Calculated properties

K2NiF4-type Ba2SnO4, bands: hse06, direction: fastest, kelvin: 213, field: 300, length: 50 / ensemble Monte Carlo (on r2SCAN's valleys corrected by HSE06) / μe along the field (Monte Carlo, 213 K) 180 cm²/(V s)